First-principles data

We ran DFT (PBE) on ScAlN2 [P3m1] (on the lattice of InAlN2) and found that its calculated band gap is 2.86 eV. Experimentally, InN (P63mc) has a band gap of 0.7 eV (approximate). We ran optB88-vdW on wurtzite InN [P63mc] and found that its calculated band gap is 0.00 eV. When InGaAl₂N₄ [Cm, no. 8] is calculated with HSE06@PBE, the calculated band gap is 2.93 eV. We ran PBE+D3 on Al2SeS [R3m] and found that its calculated band gap is 1.35 eV.